r2SCAN run on RhTe2 [Pa-3], (201) surface finished: work function = 4.8 eV
r2SCAN run on Hf₄N₅Nb(10-14) [R-3m] finished: work function = 3.5 eV